Li5BaCu4 (P6mm) by DFT (r2SCAN) -> density 3.45 g/cm³, E_coh per atom 2.55 eV/atom
La2YbPd2 (Cmmm) by DFT (PBE) -> density 7.70 g/cm³, ΔE vs. competing phases 31 meV atom⁻¹, E_coh per atom 4.17 eV/atom, electronic DOS g(E_F) 0.90 per eV per atom
PdAu₂O₄ (P4/m) by DFT (r2SCAN) -> density 8.61 g/cm³, E_coh per atom 3.48 eV/atom
Si(OH)F₃ (C222₁) by DFT (r2SCAN) -> density 3.20 g/cm³, ΔE vs. competing phases 50 meV atom⁻¹, E_coh per atom 4.80 eV/atom
Na₅Sr₄Ta₇O₂₄ (R3) by DFT (r2SCAN) -> density 6.91 g/cm³, ΔE vs. competing phases 17 meV atom⁻¹, E_coh per atom 6.45 eV/atom
SrPt₂Ge₂ (P4/nmm) by DFT (r2SCAN) -> density 10.51 g/cm³, ΔE vs. competing phases 9 meV atom⁻¹, E_coh per atom 5.03 eV/atom, electronic DOS g(E_F) 0.42 per eV per atom
Mo₃B₂ (Cmmm) by DFT (PBEsol) -> density 9.15 g/cm³, electronic DOS g(E_F) 0.48 per eV per atom [experimental value: Mo3B2 (P4/mbm): density = 9.071 g/cm³ (X-ray density)]
hcp Tc (P63/mmc) by r2SCAN+rVV10 -> density 11.51 g/cm³, E_coh per atom 6.62 eV/atom, electronic DOS g(E_F) 0.892 per eV per atom [experimental value: density = 11.5 g/cm³ (hexagonal, 293.15 K), cohesive energy = 677 kJ/mol, or 7.02 eV per atom (enthalpy of atomization at 298 K)]
Zn(H2PO2)2 (Pmma) by DFT (r2SCAN) -> density 2.54 g/cm³, ΔE vs. competing phases 41 meV atom⁻¹, E_coh per atom 3.85 eV/atom
Lu₂GeTe (R3̄m) by r2SCAN+rVV10 -> density 8.95 g/cm³, ΔE vs. competing phases -41 meV atom⁻¹, E_coh per atom 5.21 eV/atom, electronic DOS g(E_F) 0.11 per eV per atom
Ba₂Bi₂Te (Immm) by r2SCAN+rVV10 -> density 6.88 g/cm³, E_coh per atom 3.50 eV/atom, electronic DOS g(E_F) 0.267 per eV per atom
Na₂SrZnSb₂ (P2₁/m) by DFT (r2SCAN) -> density 4.35 g/cm³, ΔE vs. competing phases 6 meV atom⁻¹, E_coh per atom 2.48 eV/atom